Computed values

r2SCAN ΔSCF on r2SCAN+rVV10 geometries run on clean (0001) surface of cobalt, surface Co atom (bonded to H and 9 Co; level with the adsorbate-free surface's top heavy atom; one of 2 alike) beside the adsorbed product of the step BH3 → BH2* + H*, coverage 1.19 per nm² (remark: its lab check passed, but had no case like this; the product may have lower forms; about the mean of a spin-split line) finished: Co 2p3/2 relative binding energy (substrate line set to zero) = -0.04 eV, Co 2p3/2 CLS in the initial-state approximation, relative to the substrate peak = -0.07 eV, final-state contribution to the Co 2p3/2 core-level shift relative to the substrate peak = 0.03 eV